When F on O's site next to Mg on Si's site in alpha-quartz SiO2 [P3221] (net spin 1 μB at charge +2 and 0 μB at charge +1) is calculated with r2SCAN meta-GGA (remark: it has rearranged away from the named sites; the spin is unsure; one charge would lose its carrier to a band; from an extrapolated curve; such barriers missed their lab check, and real ones can be far lower), the Marcus-theory energy barrier to hole capture, initial charge +1 is 0.45 eV.

When Si on Hf's site next to Si on Hf's site in monoclinic HfO2 [P21/c] (charge -2, atom: O with 1 Si at 1.66 Å and 2 Hf at 2.30 to 2.39 Å, 1.7 Å from the defect) is calculated with PBEsol ΔSCF on r2SCAN geometries (remark: such values missed their lab check), the O 1s BE shift referenced to the same crystallographic site in the pristine host is -0.53 eV and the O 1s XPS chemical shift vs. the mean of all oxygen sites in the defect-free crystal is -0.29 eV.